Computed values

Ir$_2$ZnAl$_2$ (space group P$\bar{3}$m1, No. 164) by DFT-r2SCAN => modulus of rigidity (G) 70 GPa, E-modulus 185 GPa
Er$_5$Pd$_2$Cu$_2$ (space group I4/mmm, No. 139) by DFT-r2SCAN (remark: 4f moments left out; the magnetic order is undecided) => magnetic moment 0.14 μB per atom